First-principles data

PET-OMat-S (machine-learned potential) gives Nb2Mn2FeAl (Cmcm) a volume per atom of 13.8 Å3/atom. DFT (LDA) gives tetragonal CoNi2Zn (P4/mmm, tetragonal) (remark: without LO-TO splitting) a highest Γ-point phonon frequency of 293 cm⁻¹.